Task: estimate the DFT-LDA result for NbO2 in P42/mnm (on the lattice of VO2).
Answer: density of states within about 0.2 eV of the Fermi level 0.480 states/eV per atom